[r2SCAN+rVV10//rev-vdW-DF2] O on hfac-precovered Ir(111) (1.9 hfac nm⁻²), 1.61 nm² cell, hfac: hexafluoroacetylacetonate (remark: the same calculation in rev-vdW-DF2 missed its lab check on clean surfaces): formation energy referenced to gas-phase H2O and H2 = 0.57 eV